DFT results

compound	space group	case	method	electron effective mass [electron masses]
NaLiGeTeO6	R3	+1% biaxial strain in the (0001) plane	PBEsol	0.47